Simulation summary

| crystal | symmetry | system | functional | electronic density of states near the Fermi level (within about 0.4 eV) [states/eV per atom] |
|---|---|---|---|---|
| TaWSi2C4 | No. 156 | phosphorus substituting for carbon (P_C) (next to 3 Si and 1 Ta), on 1 of 16 sublattice sites | DFT-PBE | 0.323 |
| tantalum selenide (TaSe2) | No. 194 | neutral missing tantalum atom (v_Ta), 24 atoms/cell | PBE+D3(BJ) | 0.579 |